Simulation summary

compound & symmetry & case & method & remark & result \\
\hline
monoclinic RbAsS2 & Cc, monoclinic & (010) biaxial strain, ε = +1% & GGA-PBEsol & - & strain energy 0.689 meV/atom; mean biaxial stress (tension positive) 0.343 GPa \\
ZnSb2Te & R3m & - & r2SCAN+D3(BJ) & without LO-TO splitting & maximum zone-center phonon frequency (no LO-TO splitting) 202 cm-1 \\
trigonal titanium tin platinum sulfide Ti2Sn2PtS10 & P-3m1, trigonal & - & r2SCAN+rVV10 & without LO-TO splitting & maximum zone-center phonon frequency (no LO-TO splitting) 385 cm-1 \\
WRuIrCu & Pmmm & - & r²SCAN & - & formation energy per atom 0.06 eV atom⁻¹ \\